Formula; Symmetry; Case; Functional; Remark; Result
LuSbI6; C2; sheet, 3 layers; rVV10; -; calculated minimum direct band gap 2.395 eV
HfTaNbC₃; P4mm, tetragonal; -; HISS; -; electronic density of states near the Fermi level (within about 0.4 eV) 0.226 states/eV per atom
SrOs₂O₆; P3̄1m, trigonal; -; r²SCAN; -; volume 13.9 Å³ per atom
LiCO2; P21/c; Si substituting for C, 25% Si; PBEsol; -; "calculated largest eigenvalue gap in the neighborhood of the Fermi level 2.941 eV; calculated HOMO-LUMO gap 2.941 eV"
Nb3Au; P4/mmm; Ag substituting for Au, 1 in 8; HSEsol; -; electronic density of states near the Fermi level (within about 0.4 eV) 0.737 states/eV per atom
PtGeS₄; P2/m, monoclinic; -; r2SCAN+D3(BJ); -; calculated energy gap 1.21 eV
CrCo₃; P4/mmm, tetragonal; neutral chromium vacancy, 32-atom simulation cell; PBEsol+DMFT; -; "largest screened d-shell local moment in the paramagnetic phase 1.030 Bohr magnetons; maximum short-time (τ = 0) d-shell moment 2.402 Bohr magnetons"
HfSc₇As₄; I4̄2m, tetragonal; -; SevenNet-0 (machine-learned potential); -; volume 20.5 Å³ per atom
cubic perovskite SrTiO₃; -; zirconium substitutional on strontium, 25% Zr doping; TASK; doubtful: the cells may differ in a second way, such as a distortion that only some of them made, so their differences needn't come from the stated change; "total spin magnetic moment of the cell 2 Bohr magnetons; largest atomic spin magnetic moment 0.471 Bohr magnetons"
NbMo4SSe9; -; neutral Se vacancy (site 2 of 5) in a sheet, 30-atom cell; PBEsol; -; electronic density of states near the Fermi level (within about 0.4 eV) 0.483 states/eV per atom
TiBi2; I4/mcm; (101) surface, 4.5 Å film; PBEsol; -; WF 4.16 eV
RuNi2Cu2Al5; P4/mmm; (110) surface, 4.2 Å film; PBEsol; -; WF 4.75 eV
Pb₆SnSe₂Te₅; I4mm, tetragonal; arsenic substitutional on tellurium (site 1 of 5), 10% As doping; HSE06; -; "calculated largest eigenvalue gap in the neighborhood of the Fermi level 0.668 eV; calculated HOMO-LUMO gap 0.000 eV"
Fe₆Ga₂B; P31m, trigonal; tin substitutional on gallium, sublattice concentration 1/6; r2SCAN+rVV10; -; "electronic density of states near the Fermi level (within about 0.4 eV) 0.491 states/eV per atom; spin polarisation near the Fermi level -60.05 %; total spin magnetic moment of the cell 44.52 Bohr magnetons; largest atomic spin magnetic moment 2.751 Bohr magnetons"
PdNi₅Se₈; I4̄m2, tetragonal; neutral antisite selenium on the nickel sublattice (6-fold site), 28-atom simulation cell; HISS; -; electronic density of states near the Fermi level (within about 0.4 eV) 0.379 states/eV per atom
PrNi₄Cd; F4̄3m, cubic; indium substitutional on cadmium, sublattice concentration 1/4; SevenNet-l3i5 (machine-learned potential); -; substitution energy -0.22 eV